First-principles data

ScAl (space group Pm3̄m, no. 221), fluorine trapped by the scandium vacancy, F with 2 Al and 3 Sc neighbors; DFT (r2SCAN) (remark: not checked against measurements); binding energy Eb between the vacancy and the F interstitial (zero-point vibrations omitted, positive if binding is favourable): 0.35 eV; ZPE-corrected binding energy of interstitial fluorine to the vacancy (positive for attraction): 0.35 eV
initially unpassivated silicon (111), 2×2 adatom model with rest atoms, after adsorbing 10.4 hydrogen atoms per nm², reaction 1/2 H2(g) → H(surface), lateral cell area of 1.53 nm²; RPBE//r²SCAN+rVV10 (remark: r2SCAN+rVV10 missed its lab check on metals; a rebuilt layer, which a real surface needn't reach); ΔEr averaged over coverage from 0 to this value: -0.64 eV; average reaction energy from 7.8 per nm² to this coverage: -0.27 eV